Crystal  Symmetry  Method  Remark  E_f [eV atom⁻¹]
LiSi2P3  Imm2  SevenNet-l3i5 (machine-learned potential)  -  -0.3
V3HfP2  I4mm  MS-B86bl  -  -0.9
ordered Ba0.5Ca0.5Te  P4/mmm  RPA@r²SCAN  -  -1.9
In2Al4P3As3  P3m1  PET-OMAD-S (machine-learned potential)  -  -0.4
Al2CuIrMo2  F222  hybrid DFT (HSE06)  -  -0.2
Ta3Se  Pm-3n  DFT (r2SCAN)  -  0.0
Mg3ZrRh4  R-3m  SCAN  doubtful: it includes the strain energy of another functional's geometry  -0.8
Nb2PdS4Se2  C2/m  SCAN+rVV10  -  -0.9
MgAl2TiO6  R-3  hybrid DFT (HSE06)  doubtful: it includes the strain energy of another functional's geometry  -3.0
GaIn2N2As  P3m1  DFT (r2SCAN)  -  -0.1
Mn2La2O3S2  I4/mmm  r²SCAN+rVV10  not the ground state  -2.6
CaZr2Pt2  I4/mmm  DFT (PBEsol)  -  -0.8
CuAlBaAs2  I-4m2  OFR2  -  -0.8
MoHf2  Cmcm  MACE-MPA-0 (machine-learned potential)  -  0.0
AlHfNi6  P-6m2  DFT (r2SCAN)  -  -0.4
IrNiTa10  P-1  DFT (PBEsol)  -  -0.2